Simulation summary

We ran DFT-r2SCAN on the (100) facet of LaPd2Ge (Pnma, No. 62) and found that its γ_surf is 1.14 J m⁻².
We ran DFT-r2SCAN on the (211) facet of Y4IrCu3 (Im-3m, No. 229) and found that its γ_surf is 1.26 J m⁻².